{"compound": "amorphous In-Ga-Zn oxide (In:Ga:Zn = 2:1:3)", "system": "Zn atom (bonded to 5 O; 3.49 Å from the defect) at interstitial H (charge +1; as a hydroxyl; nearest metals In at 2.5 Å, Zn at 2.6 Å, In at 2.6 Å, Zn at 2.7 Å and Zn at 2.8 Å)", "method": "DFT (r2SCAN)", "remark": "such values missed their lab check; a learned potential made the glass", "⁶⁷Zn quadrupole coupling constant (C_Q) [MHz]": 13.3, "asymmetry ηQ of the quadrupole coupling tensor": 0.56}
{"compound": "amorphous oxide of In and Zn in the atomic ratio 1:3", "system": "Zn atom (bonded to 4 O; 2.78 Å from the defect) at an O vacancy (charge +2; the missing O was bonded to 1 In and 3 Zn; nearest metals Zn at 2.1 Å, Zn at 2.1 Å, In at 2.5 Å, Zn at 2.8 Å and In at 3.3 Å)", "method": "DFT (r2SCAN)", "remark": "such values missed their lab check; a learned potential made the glass", "⁶⁷Zn quadrupole coupling constant (C_Q) [MHz]": 33.3, "asymmetry ηQ of the quadrupole coupling tensor": 0.73}
{"compound": "amorphous mixed oxide of indium, gallium and zinc in the atomic proportions 3:2:1", "system": "Zn atom (bonded to 4 O at 1.93 to 2.05 Å), quenched, defect-free, sample ID 7", "method": "r2SCAN with semicore states", "remark": "such values missed their lab check; a learned potential made the glass", "⁶⁷Zn quadrupole coupling constant (C_Q) [MHz]": 33.0}
{"compound": "amorphous oxide of Ga and Zn in the atomic ratio 1:2", "system": "Zn atom (bonded to 5 O; to 4 O without the defect; 2.61 Å from the defect) at interstitial H (charge +1; as a hydroxyl; nearest metals Ga at 2.4 Å, Zn at 2.5 Å, Zn at 2.6 Å, Zn at 2.8 Å and Ga at 2.9 Å)", "method": "HSE06 on r2SCAN geometries", "remark": "such values missed their lab check; a learned potential made the glass; includes a lasting rearrangement of the glass; the sign means little, as η is near 1", "⁶⁷Zn quadrupole coupling constant (C_Q) [MHz]": 21.4}